With detailed balance with unit sticking on optB88-vdW//rev-vdW-DF2, we obtain for Al(C2H5)2Cl adsorbed on Al/Cu-terminated θ-CuAl2(101) (remark: the same calculation in rev-vdW-DF2 missed its lab check on binding energies) a log10 of the desorption rate constant in s⁻¹ at 200 °C of 1.5, a log10 of the desorption rate constant in s⁻¹ at 300 °C of 4.2 and a log10 of the desorption rate constant in s⁻¹ at 400 °C of 6.1.

Calculations on AlP (F-43m) with Ge on 1.56% of the P sites (3.8×10²⁰ cm⁻³) (periodic array of neutral dopants, at the undoped r2SCAN lattice, site symmetry 3m, no spin-orbit coupling) with TASK on r²SCAN geometries (remark: not checked against measurements; another form is close in energy, and other methods may prefer it; the valence band edge is ill-defined) yield a theoretical mean height above the valence band edge of the majority-spin impurity band in the forbidden gap of 0.11 eV, a theoretical E_bottom(in-gap impurity band, majority spin) − EV of -0.02 eV, a theoretical E_top − E_VBM of the majority-spin in-gap impurity band of 0.23 eV, an occupancy of the majority-spin in-gap impurity band of 100 %, a fraction of the majority-spin in-gap impurity band localized on Ge of 25 % and a percentage of the dopant-induced majority-spin band in the gap residing on the atoms next to germanium of 11 %.